Simulation summary

According to PBEsol on HSE06 geometries, the Ta–La complex (Ta$_{Hf}$–La$_{Hf}$) in ferroelectric orthorhombic hafnium dioxide (charge -1, spin 1/2, about C1 symmetry, nucleus: Ta with 7 O at 1.94 to 2.26 Å, part of the defect and with the most spin) (remark: transition-metal guests' couplings missed their lab check; the electron may be partly the host's own; the orbital term is left out, and may be large; the isotropic part lacks core polarization) has an anisotropic hf constant b(¹⁸¹Ta) (defined by A∥ = a + 2b) of 67.9 MHz.